First-principles data

Compound, Symmetry, Case, Theory, Remark, Result
the reaction C2H5* → CH3* + CH2* on Si/Ti-terminated C54-TiSi2(131) (axes a < b < c), -, -, r2SCAN+rVV10//rev-vdW-DF2, the same calculation in rev-vdW-DF2 missed its lab check, "ETS − EIS, with the adsorbed reactant as initial state 1.14 eV"
"HfO2(-111) (monoclinic, fluorinated, 18.3 F/nm²)", -, "one impact of a neutral 75 eV Ar atom, impinging normally, impact parameters 1.14 Å (F, 1.0 Å above the top) and 1.30 Å (Hf, 0.5 Å below the top), slab 0 K", r2SCAN molecular dynamics, "one trajectory, not a mean", total kinetic energy of the atoms remaining at the end of the 806 fs trajectory 10.12 eV; ΔE_pot at end of run (806 fs) 12.88 eV; energy dissipated by the damping representing the surrounding solid by the end of the 806 fs run 49.24 eV
α-cristobalite SiO2(101) with a single-silanol density of 4.9 nm⁻², -, "band of the Si-O stretch of OH bonded to Si (mixed with the motion of the slab's own bonds; 3 modes per cell) at the reacting site after the step Y-O-H* + HfCl4 → Y-O-HfCl3* + HCl (earlier: YCp3 binds at O-H and loses Cp as CpH, then H2O replaces the grafted group's Cp with OH, releasing CpH (twice)), in-plane cell area of 1.6 nm²", r2SCAN+rVV10, "such values missed their lab check in r2SCAN+rVV10; one OH had gained or lost an atom beforehand, which the equation doesn't show; the product may have lower forms", ν̃_harm of the band's lowest-wavenumber component 902 1/cm; upper end of the band's harmonic frequency range 942 1/cm
activated complex through which MoO(CH3)3Cl and Al(CH3)3 exchange ligands in the gas phase to form MoO(CH3)4 and Al(CH3)2Cl, -, reaction path with 2S+1 = 1, ωB97X-D3(BJ), -, magnitude of the imaginary vibrational frequency 44 1/cm; Σq_Hirshfeld (atoms of reactant 1) 0.22 e
monoclinic HfO2(001) film on an amorphous SiO2 substrate, -, O atom (bonded to 2 Si at 1.60 to 1.64 Å with an angle of 133°; 5.9 Å from the defect's centre; 2.5 Å into the amorphous SiO2 from the interface) at an O vacancy (charge 0; 3.4 Å into the amorphous SiO2 from the interface) in a stack, HSE06 hybrid DFT, one small model of the interface, ground-state O partial charge from intrinsic atomic orbitals -0.92 e
"the second transition state in the aqueous cleavage of the Si-Si bond of SiH2-Si on an edge of a ten-atom cage cut from silicon and capped with H, as on a (100) face (a cluster model of silicon) by water (helped by H3PO4)", -, "3 further explicit waters, etchant at 1 mol/L, direct path with no adduct; at this point: 2 H transfers", ωB97M-V/SMD//B3LYP-D4, -, IAO partial charge of the central Si 0.86 e; leaving Si atom charge (IAO) -0.23 e
amorphous CaMgSi2O6, -, "reaction Ca-O + HF → Ca-F + H-O of one molecule with one Ca-O bond, at one 2.36 Å bond picked as typical, with the attacked Ca bonded to 6 O, and the leaving O to 1 Si, 1 Mg and 1 Ca at angles of 104° and 129° to the bond", PBE0-D3(BJ) on r2SCAN+rVV10 geometries, a learned potential made the glass, calculated gamma-point energy gap of the simulation cell before exposure to the molecule 6.39 eV; calculated zone-centre energy gap of the cell before the neighbouring molecule reacts 6.49 eV
4H-silicon carbide, -, "Ag at an interstitial site (Ag_{i}), 4H polytype, charge 0, spin 1/2, about Cs symmetry, nucleus: Si with 4 C at 1.87 to 1.90 Å and 1 Si at 2.55 Å, 2.55 Å from the atom with the most spin, mean of 2 alike", r2SCAN on HSE06 geometries, this charge is never the stable one, Voronoi spin population of the atom 0.037 electrons
TaN, P-6m2, Be on Ta's site, optB86b-vdW on r2SCAN geometries, not checked against measurements, "Be impurity formation energy, referenced to bulk Be and bulk Ta 3.43 eV"
gaseous RhO(OH), -, name: hydroxooxorhodium, G0W0@ωB97X-D3(BJ)//ωB97X-D3(BJ), not checked against measurements, "binding energy of the occupied level numbered 13 from the HOMO, degenerate sets counted once 17.1 eV; binding energy of the occupied level numbered 14 from the HOMO, degenerate sets counted once 28.2 eV; binding energy of the occupied level numbered 15 from the HOMO, degenerate sets counted once 29.6 eV; binding energy of the occupied level numbered 16 from the HOMO, degenerate sets counted once 30.4 eV"
the reaction SiHOC(CH3)(CHC(CH3)(O))* → SiOC(CH3)(CHC(CH3)(O))* + H* on Ru(10-11), -, -, RPBE//rev-vdW-DF2, the saddle is mainly another motion than the bond's breaking, "ETS − EIS, with the adsorbed reactant as initial state 0.03 eV"
a-In-Zn-O (cation ratio In:Zn = 2:1), -, "15 O atoms (those within 4 Å of the defect) at an O vacancy holding one H (charge -1; as H on metal; the missing O was bonded to 3 In; nearest metals In at 1.7 Å, In at 2.3 Å, In at 2.5 Å, In at 3.0 Å and In at 3.0 Å)", r2SCAN meta-GGA, "not checked against measurements; a learned potential made the glass; the structure isn't a minimum in HSE06; it may ionize in a larger cell; metals trap two of the electrons, and in HSE06 such forms are almost never as stable as charge +1; without the cell's charged background, about 0.2 eV higher per unit of positive charge", average initial-state O 1s BE shift vs. the same atoms in the defect-free cell -0.13 eV
niobium monocarbide, Fm-3m, Bi on the Nb site (Bi_{Nb}), RPBE on r2SCAN geometries, not checked against measurements; the ideal crystal is unstable in this method, "Bi impurity formation energy, referenced to bulk Bi and bulk Nb 7.31 eV"
diffusion of the pair of substitutional W and a vacancy on Ni sites along the (011) twin boundary in MnP-type NiSi, -, -, r2SCAN meta-GGA, not checked against measurements, defect segregation energy with respect to bulk NiSi (negative = bound) -0.47 eV
clean AlN(10-10), -, "reaction B(C2H5)3(g) → B(C2H5)2* + C2H5* (dissociative adsorption; B(C2H5)2 goes to the N atom and C2H5 to the Al atom) at two top atoms that face each other across a trough (bare Al and bare N), 1.23 nm² cell", r2SCAN+rVV10, -, "out-of-plane dipole moment change per cell from the starting surface to the transition state (outward positive) 0.48 e Å; dipole change Δp along the outward normal, adsorbed products vs. surface before the step 0.47 e Å"
"*CH3CH2I → *CH2CH2I + *H on PF3*-precovered Mo(110), 3.6 PF3* nm⁻²", -, in-plane cell area 1.12 nm², rev-vdW-DF2, this method missed its lab check on clean surfaces' barriers; the clean surface's value is doubtful; the saddle is mainly another motion than the bond's breaking; further bonds break past the saddle, "ΔEa,app (covered − clean), with gas-phase reference states -0.14 eV"
zircon (ZrSiO4), -, "H at an interstitial site complexed with Al on the Si site (H_{i}–Al_{Si}), charge 0, C1 symmetry, local vibrational mode: the 3rd highest of 4, a bend or wag of H across its bond to O, in a phonon gap", r2SCAN meta-GGA, "its lab check passed, but had no case like this", harmonic wavenumber 776 1/cm; harmonic wavenumber after ¹⁶O → ¹⁸O isotopic substitution of one oxygen atom 0.98 Å from the defect's hydrogen 772 1/cm
reaction 5 MoO2Cl2(g) + 18 SiH3N(CH3)2(g) → Mo5Si3(s) + 18 HN(CH3)2(g) + 5 SiCl2(g) + 10 SiO(g) + 18 H2(g), -, -, ωB97M-V with measured sublimation enthalpies and rev-vdW-DF2's formation energy of the solid, this method missed its lab check, enthalpy change of the reaction at 298 K 8.63 eV
indium phosphide, F-43m, "Be_i at the In-terminated core of the 30° Shockley partial, Burgers vector 1/6⟨112⟩, line along ⟨110⟩, glide plane (111), core structure: glide set, with its core atoms paired along the line, one defect per 16.7 Å of line", r2SCAN meta-GGA, -, "Be nearest-neighbour distance at the dislocation core (q = +2) 2.14 Å; net atomic charge of Be at the dislocation core from Löwdin population analysis, charge state +2 1.36 e; distance of the lowest-energy site from the dislocation core centre, charge state +2 0.9 Å; excess Voronoi volume of its most stable site in the clean dislocation core, for charge state +2 2.4 %"
second transition state in the aqueous oxidation of the Si-Si bond of SiH2-SiH2 in the ring SiH2(SiH2)5 (a cluster model of amorphous silicon) by H2O2, -, "3 further explicit waters, etchant at 1 mol/L, multistep oxidation; at this point: Si-O forms, Si-Si breaks, O-O breaks and H transfer", ωB97M-V/SMD//B3LYP-D4, -, WBI(Si–Si_leaving) 0.73; IAO partial charge of the central Si 0.60 e; leaving Si atom charge (IAO) 0.16 e
c-boron nitride, -, "Al at an interstitial site (Al_{i}), q = +1, no scattering by free electrons or holes", HSE06 (partly with r2SCAN force constants) + T-matrix and Boltzmann transport, "the same calculation in r2SCAN missed its lab check on dopants that give free carriers; the defect's scattering is probably a little low; from a small supercell, whose images affect the defect strongly", κ_lat(300 K) at a defect concentration of 1×10¹⁷ cm⁻³ 898 W m⁻¹ K⁻¹; phononic thermal conductivity at room temperature with 1 × 10¹⁸ defects per cubic centimeter 840 W m⁻¹ K⁻¹; κ_lat(300 K) at a defect concentration of 1×10¹⁹ cm⁻³ 585 W m⁻¹ K⁻¹; lattice heat conductivity for 1 × 10²⁰ defects per cubic centimetre at room temperature 237 W m⁻¹ K⁻¹
cubic Y2O3, Ia-3, "Zr on Y's site, on the Y site with 6 O neighbours at a mean 2.28 Å, net spin 1 μB at charge 0 and 0 μB at charge -1, in a metastable form at charge -1", r2SCAN meta-GGA, "such barriers missed their lab check, and real ones can be far lower", "classical electron-capture energy barrier from the crossing of the configuration-coordinate curves, initial charge 0 0.22 eV"
Zr_Ru substitutional defect in amorphous Ru50Ti50, -, arithmetic mean over sites, r2SCAN meta-GGA, this method missed its lab check; a learned potential made the glass; only 1 site gave a value; sites were chosen for an easy hop of the host's atom, "ΔQ relative to Ru self-diffusion (ΔEm − Eb, vacancy mechanism, Eb > 0 for attraction) -0.44 eV"
hydrogen interstitial (H_i) in amorphous In-Hf oxide with In:Hf = 5:1, -, "sample #2 (155 atoms), Fermi level at the CBM, relative to ½H2", HISS, "a learned potential made the glass; the activation energy is too high, to judge by measurements on In-Ga-Zn oxides", "formation plus migration energy for long-range diffusion, from the lowest-energy site, charge state +1 0.68 eV"
Nd-doped polar orthorhombic ZrO2 (Pca2₁) with Nd on 6.25% of cation sites and charge-compensating vacancies on 1.56% of O sites, -, "(111) layer under equibiaxial strain of 0%, one Zr30Nd2O63 special quasi-random cell, domain-wall-free switching through Pbcm with oxygen displaced across the cation layers", r2SCAN+rVV10, not checked against measurements, "switching barrier Eb 126.1 meV per formula unit; energy of the switched state referenced to the as-built state, dopants staying on the same sites 4.3 meV per formula unit; spontaneous polarization Ps (half the switched charge along c) 65.6 μC/cm2; out-of-plane component of the spontaneous polarization (Ps) 38.2 μC/cm2"
"threefold-coordinated Ga atom with one dangling bond and three N neighbours, near the interface between SiO2 and the polar faces of Al0.25Ga0.75N", -, "0.6 Å into the Al0.25Ga0.75N from interface 1, the metal face, (0001), of Al0.25Ga0.75N against SiO2, total charge 0, reaction: Ga-F + H2O → Ga-OH + HF", r2SCAN meta-GGA, one path at one site in one model; not checked against measurements, "forward activation energy 1.18 eV; activation energy for the reverse reaction, Ea,r 0.08 eV; ΔE = E_final − E_initial 1.10 eV"
perovskite KTaO3:Na (1 Na_K per 8 f.u.), -, "stress-free, space group Pm-3m, pseudocubic axes a ≤ b ≤ c, single domain at 0 K and fixed strain", r2SCAN+rVV10 with PBEsol's Born charges and ε∞, this method missed its lab check; its force constants are noisier than usual; the soft mode is very sensitive to the pseudopotentials, orientationally averaged static dielectric constant 274; zero-frequency relative permittivity along a 274; b-axis static dielectric constant 274; static dielectric constant along c 274
non-crystalline In–Ga–Zn oxide with [In]:[Ga]:[Zn] = 1:1:4, -, "Zn atom (neighbours O at 1.94 and 1.95 Å; H at 1.75 Å; nearest metal Zn at 2.67 Å; 1.56 Å from the defect) at an O vacancy holding one H (charge -1; as H on metal; the missing O was bonded to 1 In and 2 Zn; nearest metals Zn at 1.6 Å, Zn at 1.8 Å, In at 1.8 Å, In at 2.8 Å and Zn at 2.8 Å)", LAK ΔSCF on r2SCAN geometries, "not checked against measurements; a learned potential made the glass; metals trap two of the electrons, and in HSE06 such forms are almost never as stable as charge +1; without the cell's charged background, about 0.2 eV higher per unit of positive charge", Zn 2p core-level shift (CLS) from the mean Zn binding energy in the pristine film 0.37 eV
clean InAs(001)-β2(2×4), -, "reaction AsH3(g) → AsH2* + H* (dissociative adsorption; AsH2 goes to the In atom and H to the As atom) at a threefold atom at the trench's edge and the dimer atom that it bears (bare In and bare As), 2.96 nm² cell", RPBE//r2SCAN+rVV10, not checked against measurements, binding energy before reaction (negative if bound) 0.02 eV; ΔE_rxn from the separated reactants to the product -0.24 eV
"cubic rocksalt (B1) AlN with zinc and tin substituting 8.33% and 8.33% of the cations, respectively", -, "zero external stress, random alloy modelled by one Al40Zn4Sn4N48 SQS", r2SCAN meta-GGA, the same calculation in r2SCAN+rVV10 missed its lab check, relative energy (wurtzite phase = 0) 425.5 meV per formula unit
zinc-blende ZnS, -, "Li at an interstitial site (Li_{i}), growth conditions chosen to minimise the dopant's formation energy, Li chemical potential -1.28 eV referenced to the element", r2SCAN with HSE06 band edges + a hydrogenic model with r2SCAN's band mass, a lower state may be missing; not checked against measurements, formation energy at the VBM for charge state 0 2.14 eV
Al/Co-terminated CoAl(110) with Cl in a subsurface interstitial position, -, "Cl in its lowest-energy position at 2.15–4.3 Å depth, 1.5 atoms nm⁻²", RPBE on rescaled rev-vdW-DF2 geometries, "the same calculation in rev-vdW-DF2 missed its lab check on pure metals; magnetic, but relaxed without spin", "energy of absorption per Cl atom from HCl gas, releasing ½ H2 gas (negative for exothermic uptake) 7.28 eV; energy with respect to surface-adsorbed Cl 8.32 eV"